Calculated properties

RPBE + transition-state theory with r2SCAN vibrations gives the Mo adatom on the Mo/Si-terminated (110) surface of C11b MoSi2 (ideal bulk-truncated surface) (remark: the same calculation in r2SCAN missed its lab check on pure metals' adatoms; its lowest form is Mo on Si's site plus Si adatom; uses lower magnetic states in which it wasn't relaxed; this ideal face wouldn't be stable in equilibrium; may not be converged with the cell's size) a base-10 logarithm of the surface mass-transport coefficient δD in cm³ s⁻¹ in the [-110] direction at 100 °C, stoichiometric material of -56.3, a base-10 logarithm of the surface mass-transport coefficient δD in cm³ s⁻¹ in the [-110] direction at 300 °C, stoichiometric material of -39.9 and a base-10 logarithm of the surface mass-transport coefficient δD in cm³ s⁻¹ in the [-110] direction at 400 °C, stoichiometric material of -35.4.
TASK on r2SCAN geometries predicts that Si-substituted GaAlAs2 (P-4m2, 1.56% of As atoms replaced, dopant density 3.4×10²⁰ cm⁻³) (ordered alloy, periodic dopants in charge state q = 0, undoped lattice parameters from r2SCAN, w/o SOC) (remark: the same calculation in HSE06 missed its lab check) has a c-axis optical effective mass of the pure host with the Fermi level rigidly shifted to give the same hole density of 0.460 m_0 and an optical effective mass perpendicular to the c axis of the undoped host in the rigid-band approximation at the same hole concentration of 0.466 m_0.